Simulation summary

## Ba2MgUO6 (Fm-3m, No. 225)
r2SCAN shifted to the HSE06 gap results
direct-transition absorption onset at α = 10 × 10⁴ cm⁻¹: 4.83 eV
coefficient of direct absorption for 589 nm light: 0.00 per μm
ideal solar cell efficiency η (thickness L = 0.5 μm, direct absorption): 0.0 %

## Cs6MgBr8 (Fm-3m, No. 225)
r2SCAN+rVV10 shifted to the HSE06 gap results
direct-transition absorption onset at α = 10 × 10⁴ cm⁻¹: 6.30 eV
coefficient of direct absorption for 589 nm light: 0.00 per μm
ideal solar cell efficiency η (thickness L = 0.5 μm, direct absorption): 0.0 %

## Ba2CoTeO6 (Fm-3m)
r2SCAN+U shifted to the HSE06 gap results
direct-transition absorption onset at α = 10 × 10⁴ cm⁻¹: 4.61 eV
coefficient of direct absorption for 589 nm light: 0.00 per μm
ideal solar cell efficiency η (thickness L = 0.5 μm, direct absorption): 0.5 %

## Cs2GaVF6 (R-3m, No. 166)
r2SCAN+U shifted to the HSE06 gap results
direct-transition absorption onset at α = 10 × 10⁴ cm⁻¹: 6.55 eV
coefficient of direct absorption for 589 nm light: 0.00 per μm
ideal solar cell efficiency η (thickness L = 0.5 μm, direct absorption): 0.1 %